First-principles data

TiGeSe3 in Fddd by r2SCAN+rVV10 -> shear modulus G 28 GPa, elastic modulus 67 GPa
WOsSi in #216 by r²SCAN -> shear modulus G 96 GPa, elastic modulus 257 GPa